DFT results

Within PBE+D3, Al₆GaInAs₈ (space group #44) is found to have a calculated band gap of 1.03 eV.
The (11-20) facet of CuNi (space group #187) (6.2 Å film) was studied in optB88-vdW, where its work function equals 4.44 eV.
Neutral V_Hf in TiZr₂HfN₄ (space group #123) (32-atom cell) was studied in DFT (r2SCAN), where its mean outward shift of the defect site's first shell of neighbours equals 0.076 Å and its largest shift of a host atom equals 0.095 Å.
Within PET-MAD-S 1.6 (machine-learned potential), the (0001) facet of dhcp gold (4.8 Å film) is found to have a surface energy of 0.78 J/m2. In the lab, Au (Fm-3m) shows a mean surface energy of 1.41 J/m² (near melting point).
Within DFT (r2SCAN), neutral Fe_Ni (next to 8 Ni and 4 Pt) in Ni₆PtFe (space group #123) (32-atom cell, from the pure elements) (remark: doubtful: it includes the strain energy of another functional's geometry) is found to have a formation energy of -0.29 eV.
The (100) facet of silver thiophosphate (space group #31) (11.3 Å film) was studied in PBE0@PBE, where its ionization energy equals 6.80 eV.
The (110) surface of zinc-blende AlAs (space group F-43m) (6.1 Å film) was studied in PET-OMAD-S (machine-learned potential), where its surface energy equals 0.81 J/m2.
Within DFT (PBEsol), a (11-20) slab of CdAg (about 8 Å thick, with Zn for the outermost Ag) is found to have a mean distance to the nearest neighbour of 2.734 Å, a height between the outermost atoms of 6.080 Å and a distance from a replaced site to the nearest atom of the rest of the film of 2.658 Å.